| Compound | Space group | System | Functional | Remark | Result |
|---|---|---|---|---|---|
| pristine Ru(0001) | - | C atom (in C12H13Ru; bonded to 2 H and 2 C; one of 2 alike) of reacted (benzene)(1,3-cyclohexadiene)ruthenium (split into C12H13Ru (on Ru) and H (on Ru)), 0.99 nm⁻² coverage | PBEsol ΔSCF on r2SCAN+rVV10 geometries | not checked against measurements; other products may be lower; the hole is probably overscreened in this small cell; a charge-transfer final state, so the main line may lie higher | core-level C 1s binding-energy shift (relative to C bonded to 2 H and 2 C in gaseous Ru(C6H6)(chd), after adding the adsorbate-free surface's work function) 0.36 eV |
| dissociative electron attachment to gas-phase CF3CF=CH2 giving F⁻ + CF3CCH2 | - | parent molecule: 2,3,3,3-tetrafluoropropene | ωB97M-V//ωB97X-D3(BJ) | not checked against measurements | reaction threshold energy from thermochemistry at 0 K 2.00 eV |
| hydroxylated monoclinic HfO2(-111) with 2.3 terminal and 2.3 bridging OH/nm² | - | reaction (O)2Hf(NMe2)2* + H2O → (O)2Hf(NMe2)(OH)* + HNMe2 (co-reactant's ligand exchange; following O-H* + Hf(NMe2)4 → O-Hf(NMe2)3* + HNMe2 and then O-H* + O-Hf(NMe2)3* → (O)2Hf(NMe2)2* + HNMe2; the grafted Hf is bonded to four O of the surface), surface supercell of 1.31 nm² | r2SCAN+rVV10 | not checked against measurements | E_ads before reaction (negative = bound) -1.55 eV; E_rxn (separated products vs. separated reactants) -0.48 eV; reaction energy ΔE, separated reactants → adsorbed products (before desorption) -1.73 eV; energy of desorption of the gaseous product 1.25 eV |
| β-Si3N4(0001) (NH2: 6.0 nm⁻², NH: 6.0 nm⁻²) | - | etch step (*N)2(*NH)Si(OCH3) + HF(g) → (*N)2(*NH)SiF + CH3OH(g) (HF replacing OCH3), in-plane cell area of 1.50 nm² | r2SCAN+rVV10 | this method missed its lab check on barriers | forward barrier from the adsorbed state 1.89 eV; relative TS energy (separated reactants = 0) 1.17 eV; backward activation energy E_a,b (adsorbed products as reference) 2.13 eV |
| Pca21-phase Hf0.5Zr0.5O2 with magnesium on 3.12% of its cation sites, 1.56% of its O sites vacant to compensate and a further 3.12% vacant without compensation | - | 0 GPa, Zr16Hf15MgO61 quasirandom supercell, single configuration | r2SCAN+rVV10 | - | average effective coordination number of O 3.4; mean interatomic distance from O to its bonded neighbors 2.133 angstrom |
| AlN | - | missing nitrogen atom paired with a substitutional carbon impurity at the nitrogen site, charge state +1, total spin 1/2, point group approx. Cs | PBEsol on HSE06 geometries | - | summed spin population Σρ(Al) 0.63 electrons; summed spin population Σρ(C) 0.12 electrons; summed spin population Σρ(N) 0.25 electrons |
| amorphous In-Ga-Zn oxide (In:Ga:Zn = 1:3:6) | - | In atom (with a share of the trapped electrons; neighbours O at 2.09, 2.18, 2.32, 2.57 and 2.61 Å; nearest metal Zn at 2.78 Å; 1.91 Å from the defect) at an O vacancy (charge 0; the missing O was bonded to 1 In and 2 Zn; nearest metals Zn at 1.6 Å, Zn at 1.7 Å, In at 1.9 Å, Zn at 3.0 Å and Zn at 3.0 Å) | r2SCAN | such values missed their lab check, which had only other elements; a learned potential made the glass | quadrupole coupling constant C_Q of ¹¹⁵In -314 MHz; asymmetry parameter η of the electric field gradient tensor 0.43 |
| alpha-quartz SiO2 | P3221 | C on Si's site next to interstitial Cu, in its lowest form at each charge | r2SCAN | not checked against measurements | relaxation volume ΔV_rel of the +2 charge state, Fermi energy at the valence band edge -10.0 Å^3; ΔV_rel (q = +2, E_F = E_C) 19.8 Å^3 |
| a shorted capacitor of wurtzite AlN (0001) between Pt(111) electrodes | - | 6 cation planes thick, fcc Pt strained to fit the film, abrupt single-domain model | r2SCAN+rVV10 | the same calculation in HSE06 missed its lab check; the film is so thin that its interfaces distort its middle; an electrode reconstructed | electron barrier height for polarization directed away from the interface 3.49 eV; conduction-band offset from the electrode Fermi level (P toward the interface) 3.52 eV; p-type Schottky barrier with polarisation pointing away from the interface 1.43 eV; hole barrier height for polarization directed toward the interface 1.41 eV |
| the gas-phase dissociative ionization e⁻ + BaO → Ba + O⁺ + 2 e⁻ | - | - | CCSD(T)//ωB97X-D3(BJ) | not checked against measurements | reaction threshold energy from thermochemistry at 0 K 19.05 eV |
| W | Im-3m | jump of one solute Zr atom into a neighboring W vacancy, 2.74 Å jump with fractional vector 0.5, 0.5, 0.5 | r2SCAN + a wind-force scattering model | this method missed its lab check; its sign is often wrong in transition metals | electromigration wind-force coefficient K, Z*_wind × ρ, with j parallel to the jump vector (negative = force in the direction of electron flow) 42 μΩ-cm |
| Re(0001) with its terrace covered by 1.0 F per nm² | - | etch step *ReF2 + *F → ReF3(g) (the Re is an adatom, and takes F from the terrace), cell area 1.05 nm² | transition-state theory on rev-vdW-DF2//r2SCAN+rVV10 | not checked against measurements; the products lie above the transition state | log10(k/s⁻¹) for barrier crossing at 25 °C 4.0; log10(k/s⁻¹) for barrier crossing at 250 °C 7.9; log10(k/s⁻¹) for barrier crossing at 600 °C 10.0 |